Calculated properties

amorphous SiO2 with 4.1 OH per nm², C atom (in C4H12NSi; bonded to N and 3 C) of the adsorbed product of the step O-H* + SiH2(NHtBu)2 → O-SiH2(NHtBu)* + tBuNH2, coverage 0.69 per nm²
functional: r2SCAN ΔSCF on r2SCAN+rVV10 geometries
remark: its lab check passed, but had no case like this; one small patch, and a learned potential made the glass; the surface is metastable, as it has a lower form; the product may have lower forms
C 1s core-electron binding energy (CEBE) from the adsorbate-free substrate's vacuum level on a scale anchored to one measured line: 291.58 eV

amorphous InGaZnO4, O atom (neighbours Ga at 1.94 Å (which has 5 O), In at 2.08 Å (6 O), Zn at 2.12 Å (5 O), In at 2.39 Å (6 O); 2.18 Å from the defect) at an O vacancy (charge +2; the missing O was bonded to 1 In and 3 Zn; nearest metals Zn at 2.0 Å, Zn at 2.1 Å, In at 2.3 Å, Zn at 2.6 Å and In at 3.2 Å)
functional: r2SCAN ΔSCF
remark: not checked against measurements; a learned potential made the glass; without the cell's charged background, about 0.2 eV higher per unit of positive charge
ΔBE(O 1s) relative to the O mean in the defect-free film: 0.14 eV